Computed values

Q: What does HSE06 give for Hg on Mg's site in MgO (Fm-3m) (charge +1, spin 1/2, about D4h symmetry)?
A: The sum of Hg atomic spin populations is 0.23 electrons, the sum of Mg atomic spin populations is 0.00 electrons and the sum of O atomic spin populations is 0.77 electrons.